| compound | system | theory | mean bond length from Fe to Br [Å] | mean bond length from Fe to water [Å] | number of hydrogen bonds donated to the outer waters | number of hydrogen bonds accepted from the outer waters |
|---|---|---|---|---|---|---|
| [FeBr₂(H₂O)₄]⁺ cation in water | total spin 5/2 in an octahedral environment | B3LYP-D4/C-PCM with 12 explicit outer waters | 2.504 | 2.083 | 7 | 2 |